Simulation summary

Compound, Space group, System, Theory, Remark, Result
Pd2Sn, P-62m, "Pb substituting for Sn (11-fold site), 11.1% Pb", r²SCAN, -, unit-cell edge length a 7.358 Å; c-axis length 3.304 Å; average nearest-neighbor distance at the 11-coordinate dopant site 2.919 Å; ΔV_atom/V_atom 1.344 %
La2SiO5, P21/c, "Sr substituting for La (7-fold site), 1 in 8", r²SCAN, -, energy of substitution 4.03 eV
AgIn3Sn2S8, R3m, "Pb substituting for Sn (6-fold site), 1 in 4", r²SCAN, -, unit-cell edge length a 7.823 Å; c-axis length 19.20 Å; average nearest-neighbor distance at the 6-coordinate dopant site 2.917 Å; ΔV_atom/V_atom 1.633 %
MoB₃, "R-3m, no. 166", "substitutional S on the B site, 1 out of 24", v2-sregTM, -, electronic density of states near the Fermi level (within about 0.4 eV) 0.245 states/eV per atom
Ni₃PtFe₃, "I4mm, no. 107", -, GGA-PBEsol, doubtful: it relaxed to a cell whose proportions differ from the given one's by over 8%, enthalpy of formation -0.01 eV/atom
Cu₂Au (110) surface, "I4/mmm, no. 139", slab thickness = 8.6 Å, MACE-MPA-0 (machine-learned potential), -, surface energy γ 0.94 J/m2
K2NbCl2Br4, C2/m, "(001) surface, 17.7 Å film", r²SCAN, -, calculated electronic band gap 0.00 eV
V5BGe3, P63/mcm, "Ti substituting for V (8-fold site), 1 in 20", r²SCAN, -, energy of substitution -0.38 eV
Ag3Cu4, I4/mmm, "Pt substituting for Ag (12-fold site), 1 in 15", HSEsol, -, electronic density of states near the Fermi level (within about 0.4 eV) 0.225 states/eV per atom
SnLu₂Cl₂, "P-3m1, no. 164", -, LDA (VWN)+SOC, -, calculated electronic band gap 0.00 eV
LaAg8Te6, R-3, "(11-20) surface, 7.6 Å film", GGA-PBEsol, -, average nearest-neighbour interatomic distance 2.739 Å; film thickness t from the outermost nuclear positions 7.076 Å; shortest interatomic distance 2.603 Å
NbTeI3, P2/c, "sheet, 1 layer", HSE06+D3(BJ), -, calculated lowest direct bandgap 1.498 eV
Pd₃IrAs₈ (0001) surface, "R-3, no. 148", slab thickness = 6.9 Å, r²SCAN, -, electronic density of states near the Fermi level (within about 0.2 eV) 0.463 states/eV per atom
Na₃TeH, "P6₃/mmc, no. 194", "substitutional As on the Te site, 1 out of 6", M05-2X, -, total spin magnetic moment of the cell 1 Bohr magnetons; highest spin moment of any atom 0.404 Bohr magnetons
GaPd₆Ba₂As, "R-3m, no. 166", "neutral vacancy on the Pd sublattice, 30-atom simulation cell", r²SCAN, "doubtful: the average over energy may be far from the value at the Fermi level itself, and can even change the other way", electronic density of states near the Fermi level (within about 0.4 eV) 0.312 states/eV per atom
Pd₄InSb₃, "Imm2, no. 44", -, rMS-RPBEl, doubtful: it includes the strain energy of another functional's geometry, enthalpy of formation -0.52 eV/atom